Within r2SCAN+rVV10, the (102) surface of BaCdSbF (P4/nmm) is found to have a semilocal electron affinity χ = E_vac − EC of 3.07 eV and a semilocal ionization energy of 3.63 eV.